Computed values

## electrode reaction [Cu(C₄H₂O₄)(H₂O)₃] + e⁻ = [Cu(C₄H₂O₄)(H₂O)₂]⁻ + H₂O in aqueous solution, ligand, in any protonation state: maleate
r2SCAN-D4/SMD//B3LYP-D4 with no outer waters and a literature proton hydration energy results
remark: the same calculation in ωB97M-V/SMD missed its lab check; the method's mean absolute error on like measurements is 0.26 V
standard redox potential (vs. SHE): -0.23 V

## [Ru(C₂H₆O₇P₂)(H₂O)₄]⁺/⁰ couple in water, ligand, in any protonation state: 1-hydroxyethane-1,1-diphosphonate
ωB97M-V/C-PCM//B3LYP-D4 with no outer waters and a literature proton hydration energy results
remark: the same calculation in ωB97M-V/SMD missed its lab check
standard redox potential (vs. SHE): 0.68 V

## electrode half-reaction [SnCl₂(OH)₂(H₂O)₂] + 2 H⁺ + 2 e⁻ = [SnCl₂(H₂O)] + 3 H₂O in water
r2SCAN-D4/SMD//B3LYP-D4 with 12 explicit outer waters results
remark: the method's mean absolute error on like measurements is 0.30 V
standard redox potential (vs. SHE): 0.15 V

## aqueous [TeO₂F₂(OH)₂]²⁻/[TeO₂F₂]²⁻ couple (2 H⁺ and 2 e⁻ consumed, 2 H₂O released)
ωB97M-V/SMD//B3LYP-D4 with 12 explicit outer waters results
remark: the method's mean absolute error on like measurements is 0.19 V
standard redox potential (vs. SHE): 1.07 V

## reduction [TiF₃(OH)₂]⁻ + H₂O + H⁺ + e⁻ = [TiF₃(OH)(H₂O)₂]⁻ in aqueous solution
LC-ωPBE-D3(BJ)/SMD//B3LYP-D4 with no outer waters results
remark: the same calculation in ωB97M-V/SMD missed its lab check; the method's mean absolute error on like measurements is 0.44 V
standard redox potential (vs. SHE): -0.35 V

## [TiOCl₂(OH)₂(H₂O)]²⁻(aq) + H⁺(aq) + e⁻ ⇌ [TiCl₂(OH)₃(H₂O)]²⁻(aq)
ωB97M-V/SMD//B3LYP-D4 with 12 explicit outer waters results
remark: the method's mean absolute error on like measurements is 0.19 V; a species often fell apart among outer waters
standard redox potential (vs. SHE): -0.15 V

## the aqueous half-reaction [Sn(C6H5O7)(OH)2(H2O)]⁻ + 2 H⁺ + 2 e⁻ ⇌ [Sn(C6H5O7)(H2O)]⁻ + 2 H2O, ligand, in any protonation state: citrate
PBE0-D3(BJ)/SMD//B3LYP-D4 with no outer waters results
remark: the same calculation in ωB97M-V/SMD missed its lab check; the method's mean absolute error on like measurements is 0.38 V
standard redox potential (vs. SHE): 0.32 V

## electrode reaction [TiCl₄(H₂O)₂](aq) + e⁻ → [TiCl₄(H₂O)₂]⁻(aq)
PBE0-D3(BJ)/SMD//B3LYP-D4 with 12 explicit outer waters results
remark: the method's mean absolute error on like measurements is 0.19 V
standard redox potential (vs. SHE): 0.46 V

## combined e⁻ and H⁺ addition to [TiCl(OH)(H₂O)₄]²⁺ forming [TiCl(H₂O)₅]²⁺ in aqueous solution
PBE0-D3(BJ)/SMD//B3LYP-D4 with 12 explicit outer waters results
remark: the method's mean absolute error on like measurements is 0.19 V
standard redox potential (vs. SHE): 0.16 V

## aqueous half-reaction [Ru(NH3)4(H2O)2]⁴⁺ + e⁻ ⇌ [Ru(NH3)4(H2O)2]³⁺
r2SCAN-D4/SMD//B3LYP-D4 with no outer waters and a literature proton hydration energy results
remark: the same calculation in ωB97M-V/SMD missed its lab check; the method's mean absolute error on like measurements is 0.26 V
standard redox potential (vs. SHE): 2.24 V

## the aqueous half-reaction [WOF4(H2O)]⁻ + H⁺ + e⁻ ⇌ [WF4(OH)(H2O)]⁻
r2SCAN-D4/SMD//B3LYP-D4 with no outer waters results
remark: the same calculation in ωB97M-V/SMD missed its lab check; the method's mean absolute error on like measurements is 0.26 V
standard redox potential (vs. SHE): -1.16 V

## [VO₂F₃]²⁻(aq) + H⁺(aq) + e⁻ ⇌ [VOF₃(OH)]²⁻(aq)
PBE0-D3(BJ)/SMD//B3LYP-D4 with no outer waters results
remark: the same calculation in ωB97M-V/SMD missed its lab check; the method's mean absolute error on like measurements is 0.38 V
standard redox potential (vs. SHE): 0.76 V

## half-reaction [GeCl(OH)₄]⁻(aq) + 2 H⁺(aq) + 2 e⁻ → [GeCl(OH)₂]⁻(aq) + 2 H₂O
ωB97M-V/SMD//B3LYP-D4 with no outer waters results
remark: this method missed its lab check; the method's mean absolute error on like measurements is 0.49 V
standard redox potential (vs. SHE): -0.12 V

## aqueous half-reaction [AsO₂(HPO₄)(OH)]²⁻ + 2 H⁺ + 2 e⁻ → [As(PO₄)(OH)₂]²⁻ + H₂O, ligand, in any protonation state: phosphate
ωB97M-V/C-PCM//B3LYP-D4 with no outer waters results
remark: the same calculation in ωB97M-V/SMD missed its lab check
standard redox potential (vs. SHE): 0.43 V

## half-cell reaction [TiF₆]²⁻(aq) + e⁻ ⇌ [TiF₆]³⁻(aq)
r2SCAN-D4/SMD//B3LYP-D4 with 12 explicit outer waters results
remark: the method's mean absolute error on like measurements is 0.30 V
standard redox potential (vs. SHE): -1.26 V

## aqueous half-reaction [VOF3(OH)(H2O)]⁻ + e⁻ ⇌ [VOF3(OH)]²⁻ + H2O
PBE0-D3(BJ)/SMD//B3LYP-D4 with 12 explicit outer waters results
remark: the method's mean absolute error on like measurements is 0.19 V
standard redox potential (vs. SHE): 0.89 V